Crystal; Space group; Functional; Result
Na8O18Si7; R-3m, #166; r²SCAN; "calculated slope of the minimum direct gap vs. ln(V/V_0) -6.72 eV; bulk modulus −V(∂P/∂V) 131 GPa"
BaB4Se7; Pmn21; r²SCAN; "calculated slope of the minimum direct gap vs. ln(V/V_0) 2.79 eV; bulk modulus −V(∂P/∂V) 55.8 GPa"
Bi2Cs2MnS5; Pnma, #62; r2SCAN+rVV10; "calculated slope of the minimum direct gap vs. ln(V/V_0) -0.30 eV; logarithmic volume derivative of the magnetic moment 0.04; bulk modulus −V(∂P/∂V) 33.1 GPa"
AlNiO8W2; P1, #1; r2SCAN+U; "calculated slope of the minimum direct gap vs. ln(V/V_0) 1.94 eV; logarithmic volume derivative of the magnetic moment 0.18; bulk modulus −V(∂P/∂V) 203 GPa"